{"formula": "La2Mo2O9", "sg": "Cmc21, #36", "xc": "r2SCAN+U", "K_0 [GPa]": 58}
{"formula": "Pd3Al", "sg": "I4/mmm", "xc": "DFT (r2SCAN)", "mean atomic volume [Å³/atom]": 14.6}
{"formula": "C4WZr3", "sg": "Cmmm, #65", "xc": "DFT (r2SCAN)", "mean atomic volume [Å³/atom]": 12.2}
{"formula": "ordered Mg0.5Zn0.5As", "sg": "Pca21, #29", "xc": "DFT (r2SCAN)", "hydrogenic donor binding energy [meV]": 3.4, "effective Bohr radius of a hydrogenic donor [Å]": 94.6, "static dielectric constant for point-charge screening": 22.2}
{"formula": "BaBiO2(IO3)", "sg": "Cmc21", "xc": "hybrid DFT (HSE06)", "theoretical minimum direct energy gap [eV]": 3.72, "theoretical SOC-corrected band gap [eV]": 3.57, "calculated density [g/cm3]": 5.94, "energy relative to the most stable decomposition products [meV/atom]": 30}
{"formula": "Be17Zr2", "sg": "R-3m, #166", "case": "(0001) surface plane", "xc": "r2SCAN+rVV10", "E_surf [J/m^2]": 2.77}
{"formula": "TlLaSi2O6", "sg": "C2/c", "xc": "DFT (r2SCAN)", "calculated density [g/cm3]": 5.60, "E_coh per atom [eV atom⁻¹]": 6.13}
{"formula": "BaMn3Co8Ge3As2", "sg": "P4/mmm", "xc": "DFT (r2SCAN)", "K_0 [GPa]": 119}
{"formula": "Ga2MgO4", "sg": "Pnma, #62", "xc": "G0W0 with spin-orbit coupling", "theoretical VBM–CBM gap [eV]": 5.63}
{"formula": "antiperovskite CCo3Mg", "xc": "DFT (r2SCAN)", "mean atomic volume [Å³/atom]": 10.7}
{"formula": "SiAsS", "sg": "Pnna", "case": "(100) surface, against: water", "xc": "band alignment (HSE06, as a correction to r2SCAN+rVV10)", "HSE06 driving force for photocatalytic H₂ evolution at pH 7 [eV]": 0.78, "HSE06 driving force for water oxidation at pH 7 [eV]": 1.01, "lower of the HER and OER driving forces at pH 7 for the most stable facet (HSE06) [eV]": 0.78}
{"formula": "B2MnSc", "sg": "Pnma, #62", "case": "(201) surface plane", "xc": "DFT (r2SCAN)", "E_surf [J/m^2]": 2.44}
{"formula": "Cd2GaLiO4", "sg": "Pc, #7", "case": "oxygen-site vacancy", "xc": "the study of a defect in HSE06 (with r2SCAN's lattice and size correction)", "HSE06 donor charge transition level below the conduction band minimum [eV]": 0.86, "HSE06-calculated depth of the deepest anion vacancy defect level, measured from the nearer of the VBM and CBM [eV]": 0.86}
{"formula": "K2N4Zn", "sg": "C2/m, #12", "xc": "r2SCAN+rVV10", "K_0 [GPa]": 27}
{"formula": "FeMnO6Ti2", "sg": "P1, #1", "xc": "r2SCAN+U", "mean atomic volume [Å³/atom]": 10.8}
{"formula": "NaLiCdSiTe4", "sg": "I-4", "xc": "HSE06+D3", "formation energy per atom [eV atom⁻¹]": -0.57}